When Mg4SiGeO8 in P3m1 is calculated with DFT-LDA, the volume is 10.5 Å³/atom.